Calculations on a neutral Si interstitial in Ti10Si7 (space group P-31m) (34-atom cell) with DFT-HSE06 yield a density of states within about 0.4 eV of the Fermi energy of 0.447 states/eV per atom. With DFT-r2SCAN, we obtain for Cu3Pd3Au6In4 (space group Fmmm) (remark: doubtful) a density of states within about 0.4 eV of the Fermi energy of 0.332 states/eV per atom. With SevenNet-l3i5 (machine-learned potential), we obtain for FeZn2 (space group Cmcm) a softest optical mode frequency at q = 0 (negative if unstable) of 48.12 1/cm. Calculations on a $\mathrm{Ti_{Nb}}^{0}$ center (site 2 of 3) in monoclinic Ti$_4$Nb$_3$ (space group P2$_1$/m, No. 11) (Nb-rich limit, 28-atom supercell) with DFT-r2SCAN yield a ΔE$_f$ of -0.03 eV. With DFT-PBEsol, we obtain for monoclinic CrPt$_4$Cu$_3$ (space group C2/m, No. 12) a lattice parameter a of 5.448 angstrom, a lattice constant b of 5.448 angstrom and a cell parameter along the c axis of 7.706 angstrom. With DFT-HSE06, we obtain for a (010)-oriented monoclinic Bi$_4$SeTe$_5$ surface (space group C2/m, No. 12) (film thickness 6.5 Å) (remark: doubtful) a work function Φ of 4.17 eV. With DFT-PBEsol, we obtain for a neutral Al vacancy (12-fold site) in NbCoAl5 (space group P4/mmm) (28-atom cell, from the pure elements) a ΔE$_f$ of 1.01 eV. With HISS, we obtain for a (100)-oriented monoclinic Zr$_5$TiC$_6$ surface (space group C2/m, No. 12) (film thickness 20.8 Å) (remark: doubtful: it includes the strain energy of another functional's geometry) a specific surface energy of 1.67 J m⁻². With DFT-r2SCAN, we obtain for a (11-20)-oriented trigonal Ni$_2$AgAl$_3$ surface (space group P3m1, No. 156) (film thickness 5.6 Å) (remark: doubtful) a density of states within about 0.2 eV of the Fermi energy of 0.675 states/eV per atom. Calculations on a $\mathrm{Si_{Ge}}$ center in cubic Sc$_4$Ir$_7$Ge$_6$ (space group Im-3m, No. 229) (1 out of 12) with DFT-r2SCAN yield a lattice parameter a of 8.137 angstrom, a mean dopant–neighbour distance over the 5 closest atoms of 2.475 angstrom and a relative change in volume per atom of -0.360 %. With SOGGA, we obtain for a $\mathrm{W_{Nb}}$ center (site 2 of 3) in orthorhombic Nb$_5$SnGe$_2$ (space group Fmmm, No. 69) (1 out of 20) a density of states within about 0.4 eV of the Fermi energy of 0.498 states/eV per atom. With SevenNet-0 (machine-learned potential), we obtain for a neutral W-on-Nb antisite (site 2 of 2) in TiNb2WAl12 (space group Cmm2) (48-atom cell, from the pure elements) a ΔE$_f$ of 0.77 eV. With DFT-HSE06, we obtain for a (010)-oriented orthorhombic TiIr surface (space group Cmcm, No. 63) (film thickness 4.1 Å) (remark: doubtful: the cells may differ in a second way, such as a distortion that only some of them made, so their differences needn't come from the stated change) a density of states within about 0.4 eV of the Fermi energy of 0.671 states/eV per atom. With DFT-HSE06, we obtain for La substituting for Ba in Ba3Ga3Si2NbO14 (space group P321) (1 in 6) a calculated largest energy gap near the Fermi level of 5.015 eV and a calculated HOMO-LUMO gap of 0.000 eV. Calculations on a (101) slab of Fe$_6$Co$_2$N (thickness: approx. 8 Å, indexing: ordered cell, substitution: Ni for outermost Co) with DFT-PBEsol yield a net magnetization of 1.86 μB/atom. With HISS+SOC, we obtain for the (010) surface of Mg2Pb2Se3Te (space group P1) (10.4 Å film) (remark: doubtful: the cell's symmetry or starting geometry may have kept it from a lower structure) a calculated E$_{gap}$ of 1.23 eV. Calculations on HfZrV4 (space group F-43m) with DFT-HSE06 yield a density of states within about 0.4 eV of the Fermi energy of 1.509 states/eV per atom. Calculations on a $\mathrm{Sn_{Zn}}$ center in orthorhombic Ca$_5$Zn$_2$Al (space group Fmmm, No. 69) (1 out of 8) with DFT-r2SCAN (remark: doubtful) yield an energy of substitution of -1.11 eV. Calculations on Sn substituting for Al (11-fold site) in Pt2Al3 (space group P-3m1) (1 in 27) with rev-vdW-DF2 yield a density of states within about 0.4 eV of the Fermi energy of 0.185 states/eV per atom. With PBEsol+DMFT, we obtain for YRhPO (space group P4/nmm) a max. long-lived d moment (PM state) of 0.124 μB, a largest instantaneous d-shell magnetic moment of 1.205 μB and a m*/m$_{band}$ of 1.108. Calculations on a (111)-oriented cubic Zr$_3$Sn surface (space group Pm-3m, No. 221) (film thickness 7.6 Å) with DFT-PBEsol yield a density of states within about 0.2 eV of the Fermi energy of 1.417 states/eV per atom. With WC, we obtain for the (010) surface of CoPt3Ni2 (space group Cmmm) (17.0 Å film) a work function Φ of 5.24 eV. With PET-MAD-S 1.6 (machine-learned potential), we obtain for V2Rh3 (space group Immm) a softest optical mode frequency at q = 0 (negative if unstable) of 76.72 1/cm. Calculations on a $\mathrm{V_{Se}}^{0}$ center (site 3 of 4) in trigonal Hf$_3$Sn$_2$S$_2$Se$_8$ (space group P-3m1, No. 164) (45-atom simulation cell) with rVV10 (remark: doubtful) yield a total spin moment m$_s$ of the cell of 0.209 μB and a maximum spin magnetic moment on a single atom of 0.033 μB. With DFT-r2SCAN, we obtain for a $\mathrm{S_{O}}$ center (3-fold site) in rhombohedral NaRuBi$_2$O$_6$ (space group R3, No. 146) (1 out of 18) a density of states within about 0.4 eV of the Fermi energy of 0.474 states/eV per atom. With BEEF-vdW, we obtain for a $\mathrm{Ru_{Y}}$ center in rock-salt YN (6.25% Ru doping) a total spin moment m$_s$ of the cell of 1 μB and a maximum spin magnetic moment on a single atom of 0.568 μB. Calculations on Hf substituting for Ti (3-fold site) in Ti2WC2 (space group R3m) (1 in 14) with DFT-HSE06 yield a density of states within about 0.4 eV of the Fermi energy of 0.184 states/eV per atom. Calculations on zircon-type GdVO$_4$ with DFT-HSE06 yield a calculated largest energy gap near the Fermi level of 4.464 eV, a calculated HOMO-LUMO gap of 4.464 eV and a maximum spin magnetic moment on a single atom of 6.843 μB. Calculations on a (11-20)-oriented hexagonal CrN surface (space group P6$_3$/mmc, No. 194) (film thickness 6.6 Å) with DFT-PBEsol (remark: doubtful) yield a mean nearest-neighbour distance of 1.909 angstrom, a slab thickness between the outermost nuclei of 5.344 angstrom and a shortest nearest-neighbor distance of 1.856 angstrom. Calculations on AuCoPt₈Zn₆ (space group Cmmm, orthorhombic) with SevenNet-l3i5 (machine-learned potential) yield a B$_0$ of 188 GPa. With DFT-r2SCAN, we obtain for a $\mathrm{V_{As}}^{0}$ center (site 3 of 3) in rhombohedral InAl$_6$P$_4$As$_3$ (space group R3m, No. 160) (42-atom simulation cell) an average outward breathing displacement of the defect's nearest neighbours of -0.245 angstrom and a maximum host-atom displacement of 0.542 angstrom. Calculations on BaLa2Co (space group R-3m) with PET-OMat-S (machine-learned potential) yield a softest optical mode frequency at q = 0 (negative if unstable) of 24.82 1/cm.